[HSE06] rock-salt LuS (Fm-3m): DOS near E_F (about ±0.4 eV) = 0.326 states/eV per atom
[rev-vdW-DF2] 1T-SiTe2, silver on the silicon site (AgSi), 1/9 substitution: DOS near E_F (about ±0.4 eV) = 0.483 states/eV per atom